Simulation summary

DD-PBE0 run on self-trapped holes (a peroxide at charge +2) in amorphous InGaZnO4, on atoms within a few Å of an O site at the top of the valence band, originally bonded to Zn at 1.91 Å, In at 2.04 Å, In at 2.10 Å (remark: a learned potential made the glass; not checked against measurements, and a related check on crystals missed; a single hole may be bound too weakly; one site in one model) finished: (+1/+2) charge transition level below the CBM = 1.67 eV, (0/+1) charge transition level below the CBM = 2.27 eV, (+1/+2) charge transition level above the VBM = 1.76 eV, (0/+1) charge transition level above the VBM = 1.16 eV
HSE06 (relaxed in HSE06) run on oxygen vacancy in amorphous mixed In–Zn oxide, metal ratio In:Zn = 1:5, 150-atom sample no. 2 (remark: a learned potential made the glass; not checked against measurements; the RPA puts such levels lower in energy) finished: depth of the thermodynamic transition level ε(+2/0) below the CBM, using the most stable site for each charge = -0.58 eV
HISS run on V_O+2H complex in a-GaZnO (Ga:Zn = 2:1), mean over sites (remark: a learned potential made the glass; not checked against measurements) finished: (0/+2) charge transition level below the CBM = 0.44 eV, depth of the ε(+2/0) transition level below the CBM, after any downhill hop at each charge = 0.52 eV
HSE06 (relaxed in HSE06) run on oxygen vacancy in amorphous In–Ga–Zn–O (In:Ga:Zn = 2:1:3), 162-atom sample no. 5 (remark: a learned potential made the glass; not checked against measurements; the RPA puts such levels lower in energy) finished: depth of the thermodynamic transition level ε(+2/0) below the CBM, using the most stable site for each charge = -0.27 eV